Calculated properties

Calculations on BaIn2Te2Se2 (C2, no. 5) with r²SCAN+SOC (remark: doubtful) yield an effective mass of electrons of 0.34 m0. Calculations on RbK2AgO2 (I4/mmm) with PBEsol yield an effective mass of electrons of 0.87 m0.